Calculated properties

Within WC, CaMg2PBi in P3m1 (+3.6% biaxial strain in the (11-20) plane, other dimensions held) (remark: doubtful: the gap is so narrow that the bands may be inverted) is found to have a mean electron effective mass of 0.09 electron masses. InAl3As3Sb in Ima2 was studied in LAK, where its mean electron effective mass equals 0.12 electron masses. Cs2TaNbO6 in Pmm2 (-3.6% biaxial strain in the (001) plane, other dimensions held) was studied in WC, where its mean electron effective mass equals 0.50 electron masses. AgLi6BiO6 in R-3m was studied in PBEsol, where its mean electron effective mass equals 0.32 electron masses. TiSi4C5 in R3m was studied in GFN1-xTB (tight binding), where its mean electron effective mass equals 1.71 electron masses. Sr4Hf3O10 in I4/mmm was studied in PBE, where its mean electron effective mass equals 0.51 electron masses. KLaZr2O6 in I-42m (-3.6% biaxial strain in the (001) plane) was studied in PBEsol, where its mean electron effective mass equals 1.03 electron masses. Pb2ZrTiO6 in I4/m (+3% biaxial strain in the (001) plane) was studied in PBE (remark: doubtful: the result may have an error that comes from the set-up or the analysis), where its mean electron effective mass equals 0.86 electron masses. TiSi3O8 in P3m1 (+4.5% biaxial strain in the (10-10) plane) was studied in LDA (remark: doubtful), where its mean electron effective mass equals 5.23 electron masses. Ba2ZrTiO6 in Amm2 was studied in PBEsol, where its mean electron effective mass equals 0.66 electron masses. Within PBE, Mg2SnGeO6 in R3 is found to have a mean electron effective mass of 0.30 electron masses. Al3B5N8 in Cm (+2% uniaxial strain along [100], other dimensions held) was studied in GLLB-SC, where its mean electron effective mass equals 0.43 electron masses. A two-dimensional (2D) nanosheet of BiCl3 (-1.6% uniaxial strain in its plane, at right angles to a shortest lattice vector) was studied in LDA, where its mean electron effective mass equals 0.66 electron masses. Within LDA+U, TaSbO5 in I4mm is found to have a mean electron effective mass of 0.94 electron masses. Within PBEsol, GeSi4C5 in I-4 (-1% uniaxial strain along [110]) is found to have a mean electron effective mass of 0.30 electron masses. Within r2SCAN, Mg3Al2N4 in C2/c (-1.2% uniaxial strain along [100]) is found to have a mean electron effective mass of 0.29 electron masses. Ag2CeAs2 in P-3m1 was studied in PBE (remark: doubtful), where its mean electron effective mass equals 6.36 electron masses. GaN in P-6m2 was studied in rev-vdW-DF2, where its mean electron effective mass equals 0.17 electron masses. Measurements on GaN (phase not stated) find an electron mass of 0.2 m_e (weighted average over directions). In2GaAlO6 in Cm was studied in PBEsol, where its mean electron effective mass equals 0.23 electron masses. In3GaO6 in R3 (+0.8% biaxial strain in the (10-10) plane) was studied in PBEsol, where its mean electron effective mass equals 0.16 electron masses. Within r2SCAN, HfGeSi2O8 in Cmm2 is found to have a mean electron effective mass of 0.46 electron masses. Within r2SCAN, Rh2O3(II)-type In2O3 (+1% biaxial strain in the (001) plane) is found to have a mean electron effective mass of 0.17 electron masses. Experiment gives unstrained In2O3 (cubic, Ia-3) an electron mass of 0.3 m_e. Within r2SCAN, ScPb2NbO6 in P4/mmm (remark: doubtful) is found to have a mean electron effective mass of 0.47 electron masses. A sheet of Cu2WS2Se2 (+0.8% biaxial strain in its plane) was studied in PW91, where its mean electron effective mass equals 1.12 electron masses.